compound  symmetry  method  average Lu-site bond length (first coordination sphere) [Å]
Lu₂OS₂  P2₁/c  HSE  2.219